Simulation summary

1. Ti-doped polar orthorhombic HfO2 (Pca2₁) with Ti on 12.5% of cation sites, zero external stress, single Hf28Ti4O64 SQS cell, concerted ferroelectric switching via tetragonal geometry: r2SCAN+rVV10 (remark: not checked against measurements; the tetragonal structure is distorted) switching barrier 68.4 meV per formula unit, energy of the reversed state relative to the start, with the dopants left in place 2.3 meV per formula unit, spontaneous polarization (half the charge switched along c) 54.6 μC/cm²